DFT results

the Heusler HfPd<sub>2</sub>Al(110) surface (No. 225) (film 9.0 angstroms in thickness) was studied in MGGAC, where its work function Φ equals 4.2 eV.

Within EV93, the intermetallic Mo<sub>2</sub>Ru<sub>5</sub>(0001) surface (No. 166) (film 15.5 angstroms in thickness) is found to have a work function Φ of 4.1 eV.

Within PET-OMAD-S (machine-learned potential), intermetallic ZrIn<sub>2</sub>Ga (No. 139) is found to have an elastic stiffness constant C<sub>44</sub> of 57.75 GPa, a Poisson's ratio from the Hill-averaged bulk and shear moduli of 0.233, a longitudinal sound velocity v<sub>l</sub> (polycrystalline) of 4.571 km s⁻¹, a transverse sound velocity v<sub>t</sub> of the polycrystalline aggregate of 2.698 km s⁻¹ and a Debye temperature derived from elastic moduli of 327.1 K.

Within PBEsol, HfZr4Zn (P4/mmm) (remark: without LO-TO splitting) is found to have an ω<sub>max</sub>(Γ) of 187 cm^-1.

the PdAsS(001) surface (No. 198) (film 5.9 angstroms in thickness) was studied in sX-LDA (remark: doubtful: this k-mesh is coarse for a metal), where its work function Φ equals 5.5 eV.

Within PBE0, neutral V<sub>O</sub> (site 2 of 14) in alpha-Y<sub>2</sub>Si<sub>2</sub>O<sub>7</sub> (44-atom simulation cell) is found to have a theoretical largest gap near E<sub>F</sub> of 4.792 eV and a theoretical energy gap between occupied and unoccupied states of 4.792 eV.

Within r2SCAN, Sc<sub>4</sub>InSnC<sub>2</sub> (scandium indium tin carbide) (No. 187) is found to have a V/N of 18 Å3/atom.

Within HSE06, Nb<sub>Ta</sub> in TaB (tantalum boride) (No. 63) (1/14 substitution) is found to have a N(E) within ~0.4 eV of E<sub>F</sub> of 0.177 states/eV per atom.

Within PBEsol, the (0001) surface of Y2Pd6B (R-3m) (18.5 Å film) is found to have a work function Φ of 4.4 eV.

Within PBEsol, BaZnSe2 (P42/m) is found to have a V/N of 34 Å3/atom.

ordered Sr<sub>0.5</sub>Ca<sub>1.5</sub>Zn (No. 123) was studied in PBEsol, where its theoretical E<sub>gap</sub> equals 0.0 eV.

Within SCAN+rVV10, the (100) face of LaPtAuSi<sub>2</sub> (lanthanum platinum gold silicide) (No. 129) (film 6.5 angstroms in thickness) is found to have a theoretical E<sub>gap</sub> of 0.0 eV.

Neutral Si<sub>Cd</sub> (site 1 of 2) in ordered Cd<sub>2</sub>Ge<sub>0.5</sub>Si<sub>0.5</sub>O<sub>4</sub> (No. 10) (28-atom simulation cell) was studied in r2SCAN, where its theoretical largest gap near E<sub>F</sub> equals 1.147 eV and its theoretical energy gap between occupied and unoccupied states equals 0.000 eV.

Se<sub>18</sub>S<sub>8</sub>I (No. 1) (distant dopant pair) was studied in HSE06+D3(BJ) (remark: doubtful: it includes the strain energy of another functional's geometry), where its energy change ΔE on forming the pair from isolated defects equals -0.172 eV.

The (110) surface of Fe3Co2Pd (P4/mmm) (7.7 Å film) was studied in HSE06, where its N(E) within ~0.2 eV of E<sub>F</sub> equals 0.157 states/eV per atom, its spin polarisation of the electronic states near the Fermi level equals 8.99 % and its maximum local spin moment equals 3.418 Bohr magnetons.

Within DD-PBE0, Zn<sub>Mn</sub> in Ca<sub>3</sub>MnNiO<sub>6</sub> (calcium manganese nickel oxide) (No. 167) (1/4 substitution) (remark: not the ground state) is found to have a theoretical largest gap near E<sub>F</sub> of 2.710 eV, a theoretical energy gap between occupied and unoccupied states of 0.804 eV, a total magnetization of the cell of 19 Bohr magnetons and a maximum local spin moment of 2.634 Bohr magnetons.

Co5NiGe2Si4 (Pmm2) was studied in BEEF-vdW, where its N(E) within ~0.4 eV of E<sub>F</sub> equals 0.599 states/eV per atom, its spin polarisation of the electronic states near the Fermi level equals -28.57 % and its maximum local spin moment equals 0.651 Bohr magnetons.

CoNi2Zn (I4/mmm) was studied in LDA, where its net spin moment equals 0.6 Bohr magnetons per atom.

Within r2SCAN, Ti<sub>Al</sub> in B2 RhAl (No. 221) (1/16 substitution) is found to have an a-axis lattice constant of 2.986 Å, an average distance from the dopant site to its 8 nearest neighbors of 2.594 Å and a ΔV/V (per-atom volumes) of 0.833 %.

Cd<sub>6</sub>SSe<sub>3</sub>Te<sub>2</sub> (No. 6) was studied in M08-SO, where its theoretical largest gap near E<sub>F</sub> equals 2.418 eV and its theoretical energy gap between occupied and unoccupied states equals 2.418 eV.

Within DD-RSH-CAM, BaO6Br2 (C2/c) is found to have a theoretical largest gap near E<sub>F</sub> of 8.681 eV and a theoretical energy gap between occupied and unoccupied states of 8.681 eV.

Within HSE06, the intermetallic NbRu<sub>5</sub>Al<sub>4</sub>(110) surface (No. 123) (film 8.6 angstroms in thickness) is found to have a theoretical E<sub>gap</sub> of 0.0 eV.

Neutral Pd<sub>Al</sub> in intermetallic PtPdAgAl (No. 99) (32-atom cell, chemical potentials of the pure elements) was studied in PBEsol, where its formation energy E<sub>f</sub> equals 2.1 eV.

NaLiSeO<sub>4</sub> (No. 82) was studied in r2SCAN (remark: doubtful), where its hole effective mass (harmonic mean over directions) equals 7.914 m_0.

Within PBEsol, P substituting for S in Na2HSI (P21/m) (1 in 8) is found to have a total magnetization of the cell of 1 Bohr magnetons.

the intermetallic CaCu<sub>2</sub>Al<sub>2</sub>(100) surface (No. 129) (film 4.1 angstroms in thickness) was studied in MS-PBEl (remark: doubtful: it includes the strain energy of another functional's geometry), where its specific surface energy equals 1.1 J/m^2.

intermetallic YHfNi<sub>2</sub>Al<sub>4</sub> (No. 38) was studied in LDA, where its N(E) within ~0.4 eV of E<sub>F</sub> equals 0.368 states/eV per atom.

Within r2SCAN+SOC, Pd<sub>Au</sub> in intermetallic Y<sub>2</sub>Au (No. 62) (1/8 substitution) (remark: doubtful: it includes the strain energy of another functional's geometry) is found to have a substitutional energy of 0.4 eV.

intermetallic BaRh<sub>4</sub>Sn<sub>6</sub> (No. 121) was studied in LDA (remark: doubtful: it includes the strain energy of another functional's geometry), where its heat of formation equals -0.6 eV/atom.

Within r2SCAN, neutral V<sub>Hf</sub> (next to 12 Fe, 3 Ga and 1 Hf) in intermetallic Hf<sub>3</sub>Fe<sub>8</sub>Ga (No. 8) (36-atom simulation cell) is found to have a N(E) within ~0.4 eV of E<sub>F</sub> of 0.600 states/eV per atom, a spin polarisation of the electronic states near the Fermi level of -22.12 %, a total magnetization of the cell of 49.49 Bohr magnetons and a maximum local spin moment of 2.576 Bohr magnetons.

Within r2SCAN+D3(BJ), a two-dimensional (2D) nanosheet of Hf<sub>2</sub>VSe<sub>3</sub>Te<sub>3</sub> (No. 8) (N = 2 layers) is found to have a cleavage energy E<sub>cl</sub> of 0.4 J/m^2.

Within LDA, Mg2Ge (P-62m) is found to have a N(E) within ~0.2 eV of E<sub>F</sub> of 0.224 states/eV per atom.